DFT (PBEsol) run on GaAl2 (P-3m1, No. 164) finished: frequency of the lowest Γ-point optical mode (negative values denote imaginary frequencies) = 71.84 cm-1
PET-OMat-S (machine-learned potential) run on Co2AgCu (P-6m2, No. 187) finished: frequency of the lowest Γ-point optical mode (negative values denote imaginary frequencies) = 60.51 cm-1